r2SCAN with the coupling to phonons gives SSc₄Se₃ (R3̄m) (spin-orbit: if heavy) a Sommerfeld coefficient γ in r2SCAN, with any correction for spin-orbit coupling of 16.07 mJ/(mol K²). r2SCAN with the coupling to phonons predicts that ZrPd2Cu (Pmmn) (spin-orbit: if heavy) has a Sommerfeld coefficient γ in r2SCAN, with any correction for spin-orbit coupling of 4.26 mJ/(mol K²). r2SCAN with the coupling to phonons predicts that B₄Nb₃ (Immm) has a Sommerfeld coefficient γ in r2SCAN, with any correction for spin-orbit coupling of 6.09 mJ/(mol K²). r2SCAN with the coupling to phonons predicts that AlB (R3m) has a Sommerfeld coefficient γ in r2SCAN, with any correction for spin-orbit coupling of 1.15 mJ/(mol K²).